Computed values

r2SCAN predicts that LaOs3Al2 in P6/mmm has an enthalpy of formation of -0.3 eV/atom.

r2SCAN predicts that cesium zinc borate fluoride in R32 has a Debye velocity v_D of 1.98 km s⁻¹, a fastest elastic wave speed in any crystal direction of 5.51 km s⁻¹, a slowest speed of sound in any crystal direction of 1.39 km s⁻¹, a polycrystalline specific acoustic impedance ρv_L of 14.1 MRayl and an amorphous limit of the lattice thermal conductivity at 300 K from the Cahill model of 0.61 W/(m K).

HSE06 gives K₄Ta₄Si₃O₁₈ in P4̄3m a theoretical band gap E_g of 5.3 eV.

r2SCAN+rVV10 predicts that RbInTe₂ in I4/mcm has a wavenumber of the softest optical phonon of 49 cm-1 and a highest zone-centre phonon wavenumber with the longitudinal-optical (LO) correction of 188 cm-1.